Simulation summary

When monoclinic YbIn2O4 (C2/m, No. 12) (+1.5% shear strain between [0001] and [1-100]) is calculated with r²SCAN, the ⟨d_NN⟩ is 2.084 Å, the shortest O–X distance (X in the first shell) is 1.988 Å and the largest O–ligand distance in the first coordination shell is 2.302 Å.
When triclinic YTiAu6 (P1, No. 1) (P1 order with 50% unlike pairs) is calculated with PET-OMat-S (machine-learned potential), the energy relative to the Pmm2 ordering is 5.512 meV per atom.
When monoclinic SOBr2 (P21/m, No. 11) is calculated with HSE06+D3(BJ), the calculated band gap E_g is 3.40 eV.
When half-Heusler MgCuSb (F-43m) (+1.5% biaxial strain in the (001) plane) is calculated with LDA, the lowest zone-center optical phonon frequency (negative if imaginary) is 168.5 1/cm.
We ran HSE06 on Sr3Fe2O4Br2 (I4/mmm) and found that its largest on-site spin moment is 3.734 μ_B.
We ran PBEsol on hexagonal Ti6SiC2 (P-6, No. 174) and found that its formation energy per atom is -0.57 eV atom⁻¹.
When rhombohedral Sb4SSe3Te2 (R3m, No. 160) (-1% biaxial strain in the (0001) plane) is calculated with r²SCAN+D3(BJ), the volume is 28.0 A^3/atom.
We ran r²SCAN on trigonal MgBeCd4Se6 (P3m1, No. 156) and found that its ρ_calc is 4.986 g/cm3, its ⟨d_NN⟩ is 2.537 Å, its a-axis length is 4.203 Å, its c-axis length is 20.82 Å and its average Cd-site bond length (4 nearest neighbors) is 2.631 Å.
We ran WC on cubic Na9NTe3 (Pm-3m, No. 221) (remark: doubtful: it includes the strain energy of another functional's geometry) and found that its formation energy per atom is -0.56 eV atom⁻¹.
We ran rev-vdW-DF2 on rhombohedral PbSrPBr (R3m, No. 160) and found that its volume is 30.8 A^3/atom.
We ran PBEsol on trigonal PbCdZnSe3 (P3m1, No. 156) and found that its volume is 28.9 A^3/atom.
We ran rigid-ion Morse (force field) on hematite (iron sesquioxide) (+2.25% shear strain between [11-20] and [0001]) and found that its energy relative to the unstrained structure is 1.822 meV per atom and its shearing stress is 2.726 GPa.
We ran MACE-MPA-0 (machine-learned potential) on rhombohedral Ni2CuAl4 (R3m, No. 160) and found that its lowest zone-center optical phonon frequency (negative if imaginary) is 54.48 1/cm.
When B20 cobalt monogermanide (P213, No. 198) (-3.6% biaxial strain in the (001) plane) is calculated with r²SCAN, the volume is 11.6 A^3/atom.
We ran PET-OMat-S (machine-learned potential) on tetragonal Cr8Al (I4/mmm, No. 139) (remark: without LO-TO splitting) and found that its maximum zone-center phonon frequency (no LO-TO splitting) is 378 1/cm.
When rhombohedral YScCO (R-3m, No. 166) is calculated with SCAN+rVV10, the volume is 15.4 A^3/atom.
We ran SCAN on Zr2Ru3PdSi2Ge (Amm2) (remark: doubtful: it includes the strain energy of another functional's geometry) and found that its formation energy per atom is -0.75 eV atom⁻¹.
We ran HSE06 on triclinic FrCs3H4O4 (P1, No. 1) (P1 order with 50% unlike pairs) and found that its volume is 19.8 A^3/atom.
We ran r²SCAN on monoclinic Sr5CaO6 (C2/m, No. 12) (-2% biaxial strain in the (010) plane) and found that its volume is 16.3 A^3/atom.
When monoclinic PSN (Pb2ScNbO6) (C2/m, No. 12) is calculated with PBEsol, the formation energy per atom is -2.40 eV atom⁻¹.
When trigonal Mo3VS2Se6 (P3m1, No. 156) is calculated with PET-OMat-S (machine-learned potential) (remark: doubtful: it includes the strain energy of another functional's geometry), the formation energy per atom is -0.54 eV atom⁻¹.
When FeCo2Pt5 (Cm) is calculated with r²SCAN, the formation energy per atom is -0.21 eV atom⁻¹.
When tetragonal Pb5MgSe3S3 (P4/mmm, No. 123) is calculated with MN15 (remark: doubtful), the calculated band gap E_g is 1.98 eV.
As measured, TaCo3 (α, Cu3Au type, Pm-3m) has a density of 12.25 g/cm³ (X-ray density, metastable phase, X-ray diffraction). We ran PBEsol on tetragonal TaCo3 (I4/mmm, No. 139) and found that its ρ_calc is 12.64 g/cm3, its ⟨d_NN⟩ is 2.545 Å, its a-axis length is 3.600 Å, its c-axis length is 7.254 Å and its average Ta-site bond length (12 nearest neighbors) is 2.552 Å.